DFT-r2SCAN gives Hf3Co4Al (R-3m) a density ρ of 11.20 g/cc, an average nearest-neighbor distance of 2.637 angstrom, a lattice parameter along the a axis of 4.362 angstrom, a cell length c of 21.54 angstrom and an average distance from the Co site to its first coordination shell of 2.792 angstrom. DFT-r2SCAN gives RaSr4O5 (C2/m, monoclinic) a density ρ of 5.894 g/cc, an average nearest-neighbor distance of 2.547 angstrom, a lattice parameter along the a axis of 12.41 angstrom, a b-axis lattice constant of 3.725 angstrom, a cell length c of 9.199 angstrom and a β (conventional cell) of 119.6 deg. DFT-PBEsol gives Mn7CuN2 (P4/mmm, tetragonal) (remark: doubtful) a density ρ of 7.655 g/cc, an average nearest-neighbor distance of 2.005 angstrom, a lattice parameter along the a axis of 3.687 angstrom, a cell length c of 7.595 angstrom and an average distance from the Cu site to its 12 nearest neighbors of 2.710 angstrom. DFT-PBEsol gives HfZr2C2 (P3m1, trigonal) a density ρ of 8.403 g/cc, an average nearest-neighbor distance of 2.247 angstrom, a lattice parameter along the a axis of 3.279 angstrom, a cell length c of 16.34 angstrom and an average distance from the Zr site to its first coordination shell of 2.278 angstrom.